First-principles data

formula & symmetry & functional & result \\
\hline
CeSeF & P63/mmc & SevenNet-l3i5 (machine-learned potential) & lowest Γ-point phonon frequency excluding acoustic modes (imaginary reported as negative) 68.78 cm^-1 \\
TiZr$_{4}$C$_{4}$ & I4/m & DFT-PBEsol & E$_{form}$ -0.84 eV per atom \\
Sn$_{2}$Ni$_{2}$Np & I4/mmm & DFT (LDA) & magnetic moment per atom 0.39 μ_B/atom \\
WMnPbO$_{6}$ & P312 & BEEF-vdW & cell volume per atom 14.0 Å3/atom \\